Calculated properties

With PBEsol+SOC, we obtain for monoclinic Fe$_3$Cu$_2$Co$_2$ (C2/m) (on the lattice of Ru3Cu2Co2) a density of states within about 0.2 eV of the Fermi energy of 1.010 states/eV per atom, a largest local magnetic moment (spin contribution) of 2.594 μ_B and a magnitude of the largest atomic orbital magnetic moment of 0.101 μ_B. With DFT (LDA), we obtain for HoCo3Cu2 (P6/mmm) a density of states within about 0.2 eV of the Fermi energy of 2.486 states/eV per atom, a DOS spin polarization near E$_F$ of -85.69 % and a largest local magnetic moment (spin contribution) of 3.643 μ_B.